Calculated properties

HSE06 hybrid DFT predicts that the rubidium lithium magnesium sulfide RbLiMgS2 (I-4m2, #119) has a calculated bandgap of 4.35 eV.
DD-RSH-CAM predicts that Cd3STe2 (Imm2, #44) (-2% (001) biaxial strain) has a calculated bandgap of 1.59 eV.